Simulation summary

Within rev-vdW-DF2//r2SCAN+rVV10, the removal of one surface atom as InCl3(g) on Cl/InP(110) with 5.4 Cl atoms nm⁻² adsorbed on the originally clean surface (1.47 nm² cell) (remark: not checked against measurements; a rebuilt layer, which a real surface needn't reach; an upper bound) is found to have an E_rem, lowest value among the sites found, any ligands sourced from the surface of 3.68 eV. Within HSE06 on r2SCAN+rVV10 geometries, polar orthorhombic (Pca21) ZrO2 with Ga on 6.25% of the cation sites and compensating vacancies on 1.56% of the O sites (clamped to the polar phase's (001) plane at -2% biaxial strain, in its own lowest orientation, one quasi-random Zr30Ga2O63 cell) (remark: not checked against measurements) is found to have an energy difference from the polar Pca2_1 film, E − E_film(Pca2_1) of -18.7 meV per formula unit.